Computed values

crystal, case, functional, remark, shortest S–Ru bond length to the surface [Å], longest adsorbate–surface S–Ru bond [Å], Δz above the uppermost heavy atom of the adsorbate-free surface [Å]
"Ru(0001), with a quarter layer of O in hcp hollows (2×2)", "S atom (bonded to 3 Ru of the surface) of reacted COS (split into CO (on Ru) and S (on Ru)), coverage 0.99 per nm²", r2SCAN+rVV10, other products may be lower, 2.30, 2.31, 0.7